First-principles data

At the DFT (r2SCAN) level, B substituting for O in bixbyite indium oxide [Ia-3, cubic] (q = +5, B displaced from the lattice site on relaxation, similar to a vacancy–interstitial complex) shows an off-center displacement of B of 2.58 Å.